First-principles data

| compound | symmetry | case | theory | remark | result |
|---|---|---|---|---|---|
| ordered Cd₀.₅Hg₀.₅S(112̄0) surface | P3m1 | slab thickness = 10.4 Å | DFT-LDA | - | EA 4.70 eV |
| CoNi₃Cu₂(100) surface | Pmn2₁ | slab thickness = 6.2 Å | GGA-PBEsol | - | magnetic moment 0.59 μB/atom |
| Mg₂Zn₃Se₂Te₃ | Cm | indium incorporated on the zinc sublattice (InZn) (site 1 of 3), on 1 of 9 sublattice sites | MACE-MPA-0 (machine-learned potential) | - | substitution energy 0.66 eV |
| KNaSrCaBr₆ | R3 | - | PET-OMAD-S (machine-learned potential) | - | Debye temperature from elastic wave velocities 147.2 K |
| Pt₇Cu₅ | C2 | nickel incorporated on the platinum sublattice (NiPt) (site 3 of 5), on 1 of 21 sublattice sites | r²SCAN+rVV10 | doubtful: it includes the strain energy of another functional's geometry | substitution energy 0.18 eV |
| TiTaMoRu | F-43m | - | r²SCAN | - | lattice parameter a 6.289 angstrom |
| Ti5Ge2Sb | I4/mcm | neutral Ge-on-Ti antisite (11-fold site), 32-atom cell, from the pure elements | DFT-LDA | doubtful: it includes the strain energy of another functional's geometry | ΔEf 1.53 eV |
| BaPt₃As(110) surface | Cmcm | slab thickness = 10.9 Å | r²SCAN+SOC | - | DOS near EF (about ±0.2 eV) 0.388 states/eV per atom |